Simulation summary

When CH3O adsorbed on Ru(10-15) precovered with 0.6 cymene per nm² (1.69 nm² cell, cymene: p-cymene) is calculated with r2SCAN+rVV10//rev-vdW-DF2 (remark: the same calculation in rev-vdW-DF2 missed its lab check on clean surfaces; the search may have missed a lower arrangement of the layer; the clean surface's cell may differ in width), the change in adsorption energy relative to the clean surface (positive = weaker binding) is -0.03 eV.
When a surface Ir atom (bonded to 9 Ir, and to Cl of the adsorbate; 0.1 Å above the adsorbate-free surface's top heavy atom; one of 3 alike) beside intact adsorbed GeCl4 on clean Ir(111) surface (coverage 0.98 per nm²) is calculated with r2SCAN on r2SCAN+rVV10 geometries (remark: partly dissociated, with a bond stretched by over 18%; at best metastable, as a reacted form is lower), the net Bader charge of the iridium atom in the ground state is 0.10 e and the q<sub>Bader</sub>(Ir) with the core hole (hole charge included) is -0.06 e.
When the gas-phase ion-pair formation e⁻ + V(tBu)Cl3 → V(tBu)Cl2⁺ + Cl⁻ + e⁻ is calculated with ωB97M-V//ωB97X-D3(BJ) (remark: not checked against measurements), the 0 K thermochemical threshold energy is 7.66 eV.
We ran rev-vdW-DF2 on the dissociation of adsorbed CH<sub>3</sub>OH into adsorbed CH<sub>3</sub>O and H on the Rh(111) surface precovered with 1.9 MeCp ligands per nm² (1.57 nm² cell) (remark: this method missed its lab check on clean surfaces' barriers) and found that its activation energy from the adsorbed reactant is 0.60 eV and its E<sub>TS</sub> − E(separately adsorbed products) is 0.76 eV.
We ran TASK on r2SCAN geometries on Zn<sub>2</sub>SnO<sub>4</sub> (P<sub>4122</sub>) doped with 1.5×10^21 cm^-3 Mo on Sn sites (12.5% substitution) (periodic array of neutral dopants, at the undoped r2SCAN lattice, no spin-orbit coupling) (remark: not checked against measurements; other states lie between the host-like edges) and found that its calculated shift in bandgap energy from the undoped to the doped crystal (host-like band edges) is 0.180 eV.
We ran r2SCAN with HSE06 band edges on interstitial Pd in Pb2ZrTiO6 in R3m (remark: a lower state may be missing; a charge may not be stable; such peaks were too low in GaN) and found that its emission maximum assuming radiative hole capture by a center of charge +1 is 0.99 eV.
We ran HSE06 on the O<sub>C</sub>–O<sub>C</sub> pair in diamond (carbon) (charge -1, spin 1/2, about Cs symmetry, nucleus: O with 2 C at 1.38 Å, part of the defect, 2.04 Å from the atom with the most spin) and found that its ¹⁷O isotropic hyperfine coupling constant is -163 MHz, its uniaxial hyperfine constant b of the oxygen-17 nucleus (A∥ = a + 2b) is -16.2 MHz, its ¹⁷O nuclear quadrupole coupling e²Qq/h is -13.0 MHz, its electric field gradient asymmetry parameter is 0.72, its atomic spin population (Voronoi partitioning) is 0.100 electrons and its N<sub>s</sub>↑ − N<sub>s</sub>↓ in the atom's PAW sphere is 0.017 electrons.
When N on O's site next to Si on Al's site in alpha-Al2O3 in R-3c (charge +1, spin 1/2, about C1 symmetry, nucleus: N with 1 Si at 1.80 Å and 3 Al at 1.93 to 2.16 Å, part of the defect and with the most spin) is calculated with r2SCAN on HSE06 geometries (remark: in a test radical the isotropic part was over 25% off the all-electron value), the ¹⁴N isotropic hyperfine coupling constant is 46.8 MHz and the nitrogen-14 anisotropic hyperfine parameter (A∥ − a)/2 is 38.6 MHz.
When SnS-type Janus monolayer SnGeSe<sub>2</sub> having Ge–Se atoms on the top face and Sn–Se atoms on the bottom face (in a form that is relaxed from a start with the two planes slid opposite ways, and the metals close together between the chalcogens, on the polar form's lattice) is calculated with LDA (remark: not checked against measurements), the energy relative to the polar phase is 169.49 meV per 4-atom cell.
We ran r2SCAN+rVV10 on one S atom on free-standing monolayer 1H-WSe<sub>2</sub> with two Se vacancies, one in each face and as close as they can be (at the transition state for passing through) (remark: bonds of the sheet break open) and found that its net spin magnetic moment μ<sub>s</sub> is 2 Bohr magnetons.
When the aqueous oxidation of the Si-Si bond of SiH2(OH)-SiF3 (a cluster model of silicon) by HO2⁻ (3 further explicit waters, etchant at 1 mol/L, multistep oxidation) is calculated with PBE0-D3(BJ)/SMD//B3LYP-D4 (remark: this method missed its lab check; the change with temperature is unreliable; counts from a minimum that may not be reached), the log₁₀(k<sub>TST</sub>/s⁻¹) per bond (80 °C, [etchant] = 1 M) is 5.0.
When Pd on Ti's site in rutile TiO2 in P42/mnm (charge +2, spin 1, about Cs symmetry, nucleus: O with 1 Pd at 1.95 Å and 2 Ti at 1.95 to 1.97 Å, 2.97 Å from the atom with the most spin, mean of 2 alike) is calculated with r2SCAN on HSE06 geometries (remark: a lower, rearranged state exists), the ¹⁷O nuclear quadrupole coupling e²Qq/h is -6.54 MHz and the atomic spin population (Voronoi partitioning) is 0.033 electrons.
We ran HSE06 on a vacant O site near the interface of SiO<sub>2</sub> on the (110) surface of Si<sub>0.75</sub>Ge<sub>0.25</sub> strained to Si (0.1 Å into the Si0.75Ge0.25 from interface 1, total charge 0, reaction: Si-Si + H2O → Si-OH + H-Si) (remark: one path at one site in one model; an end point may not be fully relaxed; not checked against measurements) and found that its initial-state energy relative to the isolated neutral site and gas-phase H<sub>2</sub>O is 0.14 eV, its transition-state energy, E<sub>TS</sub>, with the bare neutral site and H<sub>2</sub>O in the gas phase as the energy zero is 1.64 eV and its E<sub>FS</sub> relative to neutral site + H<sub>2</sub>O(g) is -0.37 eV.
We ran PBEsol on the step along [1-10] on the (110) surface of molybdenum disilicide (MoSi<sub>2</sub>) (C11b structure, unreconstructed, one layer high, from the vicinal (3 3 -2) surface with terraces 11.7 Å wide, second lowest-energy edge termination in PBEsol at midway chemical potentials, whose least coordinated atom is Si with 5 neighbours, stoichiometric, mean over the Si atoms with 9 neighbours within 3.13 Å) and found that its outward relaxation perpendicular to the vicinal surface relative to the bulk-terminated position is 0.09 angstrom and its average bond length change relative to bulk is 0.8 %.
We ran optB86b-vdW on the AbC AbC-stacked HfSSe/ZrS<sub>2</sub> heterobilayer with HfSSe on top, ordered Se-Hf-S from the bottom (sites lettered from the bottom, anions in capitals, strained to a common lattice) (remark: not checked against measurements) and found that its electrostatic potential jump from the vacuum below to the vacuum above is 45.5 mV, its interlayer shear frequency ω<sub>S</sub> in the rigid-layer model is 19.2 cm⁻¹ and its LB mode frequency (rigid-layer approximation) is 35.9 cm⁻¹.
When an N dangling bond backed by two Si and one Ga, with the N replaced by O, near the Si<sub>3</sub>N<sub>4</sub>/polar GaN interfaces (1.4 Å into the amorphous Si3N4 from interface 1, the Ga face, (0001), of GaN against Si3N4) is calculated with HISS (remark: one site in one model; a metastable level in HSE06; the defect moves or rebonds away from this site; the carrier is trapped on other atoms nearby; the same calculation in HSE06 missed its lab check), the Fermi level position above the GaN VBM where the stable charge state changes between +1 and 0 is 1.21 eV.